{"compound": "Ga1 N1 Zr3", "space_group": "Cmcm", "system": "point defect C_N, 1 in 6", "method": "HSE06", "mean density of states in a window of roughly ±0.4 eV centred on EF [states/eV per atom]": 0.436}
{"compound": "ordered Fe4NiIn0.5Ga1.5", "space_group": "Pm", "method": "PBEsol", "theoretical band gap [eV]": 0.00}
{"compound": "Cs1 Rh1 Se2", "space_group": "P-3m1", "method": "r2SCAN+D3(BJ)-ATM", "heat of formation [eV/atom]": -0.83}
{"compound": "Hf2ZrPd4Si4", "space_group": "C2/m", "system": "neutral Pd interstitial, 33-atom cell, from the pure elements", "method": "OFR2", "remark": "doubtful: it includes the strain energy of another functional's geometry", "formation enthalpy [eV]": 2.23}
{"compound": "Cu2 Mg1 Se2 (10-11) surface", "space_group": "R-3m", "system": "10.0 Å film", "method": "vdW-DF-cx", "VBM depth below vacuum [eV]": 4.95}
{"compound": "vanadyl difluoride", "space_group": "P2_1/c", "method": "r²SCAN", "lattice parameter along the a axis [angstrom]": 5.263, "lattice parameter b [angstrom]": 5.083, "c [angstrom]": 7.378}
{"compound": "CaV2O5", "space_group": "Pmmn", "system": "Ce substituting for V, 1 in 8", "method": "PBEsol", "net spin magnetic moment per cell [μB]": 1, "highest spin magnetic moment among all atomic sites [μB]": 0.648}
{"compound": "C3 Ta2 Ti1", "space_group": "P-3m1", "system": "point defect Si_C (site 4 of 4), 1 in 24", "method": "PBEsol", "mean density of states in a window of roughly ±0.4 eV centred on EF [states/eV per atom]": 0.301}
{"compound": "C1 Hf1 N1 Ta1 (11-20) surface", "space_group": "P3m1", "system": "6.2 Å film", "method": "PBEsol", "vacuum work function [eV]": 3.93}
{"compound": "Cu4Li3", "space_group": "C2/m", "method": "r²SCAN", "lattice parameter along the a axis [angstrom]": 4.580, "lattice parameter b [angstrom]": 17.80, "c [angstrom]": 2.488, "calculated density [g/cm3]": 5.361, "avg. NN distance rNN [angstrom]": 2.468, "mean Li–neighbor distance (12 nearest neighbors) [angstrom]": 2.590}
{"compound": "Cu2 Sc3 Zn3", "space_group": "P-62m", "system": "point defect Hg_Zn, 1 in 9", "method": "MACE-MPA-0 (machine-learned potential)", "ΔE_sub [eV]": -0.10}
{"compound": "Ir1 Ru5", "space_group": "P-62m", "method": "PET-OMat-S (machine-learned potential)", "Voigt–Reuss–Hill shear modulus [GPa]": 177.3, "E_Hill [GPa]": 446.6, "elastic stiffness c11 [GPa]": 555.3, "elastic stiffness c12 [GPa]": 184.0, "elastic stiffness c13 [GPa]": 170.0, "elastic stiffness c33 [GPa]": 628.6}
{"compound": "ordered Ta0.25Nb0.75Ni4Al", "space_group": "P-43m", "method": "PET-OMat-S (machine-learned potential)", "heat of formation [eV/atom]": -0.32}
{"compound": "Co1 P1 Sc1", "space_group": "P31m", "system": "neutral point defect Co_Sc, 27-atom cell", "method": "PBEsol", "mean density of states in a window of roughly ±0.4 eV centred on EF [states/eV per atom]": 0.673, "spin polarization near EF [%]": -1.62, "net spin magnetic moment per cell [μB]": 1.506, "highest spin magnetic moment among all atomic sites [μB]": 0.735}
{"compound": "Hg3Zn2Se2Te3", "space_group": "Cm", "method": "PBEsol", "remark": "without LO-TO splitting", "top zone-centre optical mode [cm-1]": 199}
{"compound": "Ir2 La1 Sc1 Ti1 (100) surface", "space_group": "I-4m2", "system": "4.3 Å film", "method": "TM", "theoretical band gap [eV]": 0.00}